DFT results

Task: estimate the r²SCAN+SOC result for LaGa₂Ge₂ [P-3m1] (remark: doubtful: it includes the strain energy of another functional's geometry).
Answer: E_f -0.49 eV/atom